First-principles data

[DFT-r2SCAN] Y6As3PSe2 (C2/m), (001) surface, ending in half a plane of As over Y and Se: directionally averaged tensile surface stress = 0.3 N/m
[r2SCAN+rVV10] (101)-oriented ordered In0.5Ga0.5Sb surface (I-42d, no. 122), terminated by a half-occupied layer of Sb over Ga: directionally averaged tensile surface stress = 1.3 N/m
[r2SCAN+rVV10] Cs2GeSe3 (C2/m), (001) surface, ending in Se over Cs: directionally averaged tensile surface stress = 0.2 N/m
[DFT-r2SCAN] (011)-oriented In2La surface (Imma, no. 74), terminated by La over In: directionally averaged tensile surface stress = 0.9 N/m
[DFT-r2SCAN] (001)-oriented TaTi5C5 surface (C2/m, no. 12), terminated by a half-occupied layer of Ti over TiC: directionally averaged tensile surface stress = 0.8 N/m
[DFT-r2SCAN] (001)-oriented InCa2N surface (Cmcm, no. 63), terminated by InCa2N over InCa2N: directionally averaged tensile surface stress = 1.0 N/m
[DFT-r2SCAN] (10-1)-oriented silver diphosphide surface (P2_1/c, no. 14), terminated by Ag over P: directionally averaged tensile surface stress = 1.3 N/m
[DFT-r2SCAN] (211)-oriented CrSmB4 surface (Pbam, no. 55), terminated by 2 B over SmCrB2: directionally averaged tensile surface stress = 1.6 N/m